First-principles data

Q: What does GGA-PBEsol give for a substitutional Cu impurity at the Co site (Cu_Co) (next to 2 Co, 2 Fe, 2 Mn and 6 Ni) in MnFeCo2Ni4 in Pmm2, no. 25 (25% Cu substitution)?
A: The D(E) averaged from about 0.4 eV below to about 0.4 eV above E_F is 0.957 states/eV per atom, the spin polarisation of the electronic states near the Fermi level is -15.95 %, the total magnetization of the cell is 20.3 μ_B and the max. atomic spin moment m_s is 3.000 μ_B.

Q: What does revPBE give for ScCu2InO4 in P-3m1, no. 164?
A: The calculated maximum gap around the Fermi energy is 0.680 eV and the calculated energy of the lowest unoccupied state relative to the highest occupied state is 0.680 eV.